{"formula": "Y2AlFeI2", "sg": "Cm", "xc": "r2SCAN+D3(BJ)", "remark": "doubtful: it includes the strain energy of another functional's geometry", "energy of mixing from YAlI and YFeI in the P-3m1 structure [meV/atom]": 51.93}